Task: estimate the HSEsol result for Na3Ba2SrP3 (P-62m, no. 189).
Answer: mean atomic volume 27 Å3/atom

Task: estimate the DFT (r2SCAN) result for VCrAs2 (Pnnm, no. 58).
Answer: mean atomic volume 16 Å3/atom

Q: What does r2SCAN+U give for KMnFeO4 (P1)?
A: The mean atomic volume is 13 Å3/atom.

Task: estimate the LAK result for Rb2Zn3SiP4 (C222).
Answer: mean atomic volume 23 Å3/atom

Task: estimate the r2SCAN+rVV10 result for SiPN3 (Cc, no. 9).
Answer: mean atomic volume 11 Å3/atom

Q: What does DFT (r2SCAN) give for K3La2Ir2O12 (P-4)?
A: The mean atomic volume is 16 Å3/atom.

Q: What does DFT (r2SCAN) give for Co4BP (P-6, no. 174)?
A: The mean atomic volume is 10 Å3/atom.

Task: estimate the DFT (PBEsol) result for SmSbTe (P4/nmm).
Answer: mean atomic volume 28 Å3/atom